Calculated properties

When the thallium cadmium tin telluride Tl2CdSnTe4 [I-42m] (temperature: 300) is calculated with Boltzmann equation in PBEsol (remark: relaxed again to a volume 8% smaller than its try's), the mean width of the phonons, as a share of their frequency, at 300 K by the Boltzmann equation in PBEsol is 8.90 %.